With DFT (r2SCAN), we obtain for orthorhombic La-Ni-Cu-Ga compound LaNiCu₂Ga (Imm2) a 450 nm reflectance of 57 %, a 550 nm reflectance of 61 %, a 633 nm reflectance of 65 % and a 650 nm reflectance of 66 %.
With DFT (r2SCAN), we obtain for rhombohedral V-Mo-Cr compound V₂MoCr (R3̄m) a size of the Mo NMR quadrupolar coupling C_Q of 1.41 MHz, a highest pure quadrupole resonance frequency of molybdenum of 0.423 MHz, a zz component of the Cr electric-field-gradient tensor in its principal axis system of 0.21 ×10²¹ V/m², an asymmetry parameter η of the Cr EFG tensor of 0.00, a size of the Cr NMR quadrupolar coupling C_Q of 0.746 MHz and a highest pure quadrupole resonance frequency of chromium of 0.373 MHz.
Calculations on tetragonal lithium platinum aluminum germanide (Li₄Pt₂AlGe) (P4̄m2) with DFT (r2SCAN) yield an imaginary dielectric function ε_2 (interband only) at 3 eV of 3.7 and an imaginary dielectric function ε_2 (interband only) at 5 eV of 5.6.
With DFT (r2SCAN), we obtain for YAu2Zn3 (C2/m) a 450 nm reflectance of 58 %, a 550 nm reflectance of 60 %, a 633 nm reflectance of 70 % and a 650 nm reflectance of 71 %.
With DFT (r2SCAN), we obtain for monoclinic Ca-Pd-Sn compound Ca₈PdSn₂ (C2/m) a width of the photon-energy range with hyperbolic dispersion of 0.00 eV and an average interband contribution to Im(ε) in the 800–2500 nm range of 26.
With DFT (r2SCAN), we obtain for monoclinic vanadium ruthenium germanide (V₅Ru₆Ge) (P2/m) an elastic stiffness constant C11 of 407 GPa, an elastic stiffness constant C12 of 181 GPa, an elastic stiffness constant C13 of 180 GPa, an elastic stiffness constant C22 of 417 GPa, an elastic stiffness constant C23 of 184 GPa and an elastic stiffness constant C33 of 420 GPa.
Calculations on orthorhombic lithium lanthanum germanide (LiLaGe₂) (Pnma) with DFT (r2SCAN) yield a 450 nm reflectance of 48 %, a 550 nm reflectance of 45 %, a 633 nm reflectance of 45 % and a 650 nm reflectance of 44 %.
Calculations on hexagonal Zr₂CBi (P6₃/mmc) with DFT (r2SCAN) yield a lightness (L*) of 77, a CIE 1976 a* coordinate of -4, a colour coordinate b* of 7 and a CIELAB chroma of 8.